formula  space group  functional  remark  theoretical minimum direct band gap [eV]  experimental value
SnO₂  Fd3̄m, No. 227  LDA  doubtful  1.939  SnO2 (rutile, P42/mnm): band gap 3.54 eV (298 K, direct)